O diffusion along the coincident-site Ir(111)/Si3N4(0001) heterointerface (β-Si3N4), 25:3 surface unit cells, twist angle 30°, in-plane strain in Si3N4 of 3.2% and 3.2% | r2SCAN (remark: this method missed its lab check; an idealized interface; metastable, as the host can rebuild around the defect; some host atoms leave their sites in the lowest form) | migration barrier of the interstitial O (along [-101]) 2.59 eV | migration barrier of the interstitial O (along [1-21]) 2.59 eV
O diffusion along the coincidence interface of Ru(0001) with TiN(001), 16:11 surface unit cells, twist angle 4.3°, in-plane strain in TiN of 3.1% and -0.2% | PBEsol (remark: the same calculation in r2SCAN missed its lab check; an idealized interface) | migration barrier of the interstitial O (along [2-1-10]) 1.56 eV | migration barrier of the interstitial O (along [01-10]) 1.56 eV
O diffusion along the Σ9 (221)[1-10] STGB in fcc Au | r2SCAN (remark: this method missed its lab check) | migration barrier of the interstitial O (along [1-10]) 0.17 eV | migration barrier of the interstitial O (along [11-4]) 0.65 eV